Calculated properties

Formula & Case & Functional & Remark & Quadrupolar coupling C_Q(²H) [MHz] & η (EFG) \\
\hline
amorphous InGaZnO4 (cooled at 3 K/ps) & H atom (neighbours In at 1.78 Å (which has 4 O), Ga at 1.88 Å (4 O); nearest O at 2.27 and 2.56 Å) at interstitial H (charge -1; as H on metal; nearest metals In at 1.8 Å, Ga at 1.9 Å, Ga at 2.5 Å, Ga at 2.8 Å and In at 3.8 Å) & HSE06 on r2SCAN geometries & such values missed their lab check, which had only other elements; a learned potential made the glass; usually not the lowest form at this charge; includes a lasting rearrangement of the glass & 0.060 & 0.34 \\